{"compound": "gaseous In(dmae)", "system": "name: (2-dimethylaminoethoxo)indium", "method": "ωB97M-V//ωB97X-D3(BJ)", "cation relaxation energy (E_relaxed − E_neutral geometry) [eV]": -0.24}
{"compound": "gaseous ScCl2I", "system": "name: dichloroiodoscandium", "method": "ωB97M-V//ωB97X-D3(BJ)", "cation relaxation energy (E_relaxed − E_neutral geometry) [eV]": -0.41, "anion relaxation energy (E_relaxed − E_neutral geometry) [eV]": -0.31}
{"compound": "gaseous SnH3(NHMe)", "system": "name: trihydrido(methylamido)tin", "method": "ωB97M-V//ωB97X-D3(BJ)", "cation relaxation energy (E_relaxed − E_neutral geometry) [eV]": -0.70}
{"compound": "gaseous SnCl(NMe2)2", "system": "name: chlorobis(dimethylamido)tin", "method": "ωB97M-V//ωB97X-D3(BJ)", "remark": "a ground state's spin is unsure; spin-contaminated", "cation relaxation energy (E_relaxed − E_neutral geometry) [eV]": -0.50}
{"compound": "gaseous BCl2(Me-amd)", "system": "name: dichloro(N,N'-dimethylacetamidinato)borane", "method": "ωB97M-V//ωB97X-D3(BJ)", "cation relaxation energy (E_relaxed − E_neutral geometry) [eV]": -0.33}
{"compound": "gaseous Rh(MeCp)", "system": "name: (methylcyclopentadienyl)rhodium", "method": "ωB97M-V//ωB97X-D3(BJ)", "cation relaxation energy (E_relaxed − E_neutral geometry) [eV]": -0.21, "anion relaxation energy (E_relaxed − E_neutral geometry) [eV]": -0.03}
{"compound": "gaseous Ga(allyl)Me2", "system": "name: (allyl)dimethylgallium", "method": "ωB97M-V//ωB97X-D3(BJ)", "cation relaxation energy (E_relaxed − E_neutral geometry) [eV]": -0.87}
{"compound": "gaseous Nb(O)Me", "system": "name: methyloxoniobium", "method": "ωB97M-V//ωB97X-D3(BJ)", "cation relaxation energy (E_relaxed − E_neutral geometry) [eV]": -0.09}
{"compound": "gaseous ZnEt2(NMe3)", "system": "name: diethyl(trimethylamine)zinc", "method": "ωB97M-V//ωB97X-D3(BJ)", "cation relaxation energy (E_relaxed − E_neutral geometry) [eV]": -0.86}
{"compound": "gaseous Mg(OAc)", "system": "name: (acetato)magnesium", "method": "ωB97M-V//ωB97X-D3(BJ)", "cation relaxation energy (E_relaxed − E_neutral geometry) [eV]": -0.16, "anion relaxation energy (E_relaxed − E_neutral geometry) [eV]": -0.14}
{"compound": "gaseous CuCp(OH)", "system": "name: (cyclopentadienyl)(hydroxo)copper", "method": "ωB97M-V//ωB97X-D3(BJ)", "cation relaxation energy (E_relaxed − E_neutral geometry) [eV]": -0.20, "ΔE for anion relaxation from the neutral geometry to a rearranged structure [eV]": -0.40}
{"compound": "gaseous nPr", "system": "name: propyl radical", "method": "ωB97M-V//ωB97X-D3(BJ)", "energy of the optimised, rearranged cation relative to the vertically ionised molecule [eV]": -1.16}